Calculated properties

ZrC$_8$ (#191) / r²SCAN / density: 3.57 g/cm³ / energy above competing phases: 389 meV/atom / cohesive energy: 7.23 eV/atom / states at Fermi level: 0.21 per eV per atom
Ti8O15 (C2/m) / r²SCAN / density: 3.93 g/cm³ / energy above competing phases: 78 meV/atom / cohesive energy: 6.70 eV/atom / states at Fermi level: 0.20 per eV per atom
MnFeSnSb$_2$(PO$_4$)$_6$ (#1) / r²SCAN+U / density: 3.85 g/cm³ / energy above competing phases: 31 meV/atom
ZnBeScAlO$_5$ (#7) / r²SCAN / density: 4.20 g/cm³ / energy above competing phases: 109 meV/atom / cohesive energy: 5.94 eV/atom
Ca$_2$ErTaO$_6$ (#146) / r²SCAN / density: 6.42 g/cm³ / energy above competing phases: 21 meV/atom
HfHg (#11) / r²SCAN / density: 14.13 g/cm³ / cohesive energy: 3.50 eV/atom / states at Fermi level: 0.639 per eV per atom
Bi2Cd3O6 (P-1) / r²SCAN / density: 7.85 g/cm³ / cohesive energy: 3.41 eV/atom
Ni12Pt12B (Fmmm) / r²SCAN / density: 15.61 g/cm³ / energy above competing phases: 32 meV/atom / cohesive energy: 5.33 eV/atom / states at Fermi level: 0.86 per eV per atom
UZrN$_2$ (#166) / r²SCAN / density: 11.11 g/cm³ / energy above competing phases: -27 meV/atom / cohesive energy: 6.97 eV/atom / states at Fermi level: 0.37 per eV per atom
Mg$_2$RhSi (#194) / r²SCAN / density: 4.48 g/cm³ / energy above competing phases: -29 meV/atom / cohesive energy: 3.97 eV/atom / states at Fermi level: 0.19 per eV per atom
HgIn$_4$Se$_3$ (#31) / r²SCAN+rVV10 / density: 5.78 g/cm³ / energy above competing phases: 124 meV/atom / cohesive energy: 2.80 eV/atom / states at Fermi level: 0.01 per eV per atom
RbReO4 (I41/a) / r²SCAN / density: 4.95 g/cm³ / cohesive energy: 5.33 eV/atom; vs experimental value: density = 4.99 g/cm³ (H0_4)
Cs2BeSiH6 (P3m1) / r²SCAN / density: 2.42 g/cm³ / energy above competing phases: 46 meV/atom / cohesive energy: 2.63 eV/atom
Ca5Ga6O14 (Cc) / r²SCAN / density: 4.45 g/cm³ / energy above competing phases: 104 meV/atom / cohesive energy: 5.18 eV/atom
Ba$_4$Zn$_4$Ge$_{19}$ (#217) / r²SCAN / density: 5.92 g/cm³ / cohesive energy: 3.56 eV/atom
LiCu2O4 (Fd-3m) / r²SCAN / density: 4.85 g/cm³ / energy above competing phases: 101 meV/atom / cohesive energy: 3.82 eV/atom / states at Fermi level: 0.46 per eV per atom
AlPaBr$_6$Cl$_2$ (#5) / r²SCAN / density: 3.70 g/cm³ / cohesive energy: 3.63 eV/atom
TiSnMoO$_7$ (#11) / r²SCAN+rVV10 / density: 5.02 g/cm³ / energy above competing phases: 77 meV/atom / cohesive energy: 5.79 eV/atom
NaSr$_2$Zr$_4$Zn$_{12}$ (#160) / r²SCAN+rVV10 / density: 5.68 g/cm³ / energy above competing phases: 35 meV/atom / cohesive energy: 2.88 eV/atom / states at Fermi level: 0.40 per eV per atom
CaPtSiO$_5$ (#19) / r²SCAN / density: 5.87 g/cm³ / energy above competing phases: 97 meV/atom / cohesive energy: 5.52 eV/atom
Cr$_2$C (#58) / r²SCAN / density: 6.06 g/cm³ / energy above competing phases: 13 meV/atom / cohesive energy: 4.85 eV/atom / states at Fermi level: 0.30 per eV per atom
Sr$_3$Ir$_2$O$_9$ (#167) / r²SCAN / density: 7.21 g/cm³ / energy above competing phases: 26 meV/atom / cohesive energy: 5.09 eV/atom
Co$_3$SiN$_4$ (#31) / r²SCAN / density: 5.30 g/cm³ / energy above competing phases: 198 meV/atom / cohesive energy: 4.93 eV/atom / states at Fermi level: 0.24 per eV per atom
Mg$_{12}$Zn$_2$AlMoTe$_{16}$ (#121) / r²SCAN+rVV10 / density: 4.13 g/cm³ / energy above competing phases: 115 meV/atom / cohesive energy: 3.12 eV/atom
Ba$_2$SrTeO$_6$ (#148) / r²SCAN+rVV10 / density: 6.19 g/cm³ / energy above competing phases: -45 meV/atom / cohesive energy: 5.23 eV/atom
Ta$_6$C$_5$ (#65) / r²SCAN / density: 14.54 g/cm³ / energy above competing phases: 70 meV/atom / cohesive energy: 8.41 eV/atom / states at Fermi level: 0.35 per eV per atom
La2Ir (P-3m1) / r²SCAN / density: 7.32 g/cm³ / energy above competing phases: 20 meV/atom / cohesive energy: 5.66 eV/atom / states at Fermi level: 0.70 per eV per atom
Zr$_2$CO (#186) / r²SCAN / density: 6.91 g/cm³ / energy above competing phases: 29 meV/atom / cohesive energy: 7.43 eV/atom / states at Fermi level: 0.02 per eV per atom
NdBi$_{15}$SbOSe$_{10}$ (#6) / r²SCAN+rVV10 / density: 8.19 g/cm³ / energy above competing phases: 64 meV/atom / states at Fermi level: 0.13 per eV per atom
TeO3 (R-3c) / r²SCAN+rVV10 / density: 6.42 g/cm³ / energy above competing phases: -74 meV/atom / cohesive energy: 3.78 eV/atom; vs experimental value: density = 5.07 g/cm³
RaHf$_3$V$_8$O$_{24}$ (#2) / r²SCAN+U / density: 5.07 g/cm³ / energy above competing phases: 85 meV/atom
Ta$_3$Ge (#129) / r²SCAN / density: 14.68 g/cm³ / cohesive energy: 7.04 eV/atom / states at Fermi level: 0.831 per eV per atom; vs experimental value: Ta3Ge (Fe3P type, I-4): density = 14.83 g/cm³ (X-ray density, X-ray powder diffraction)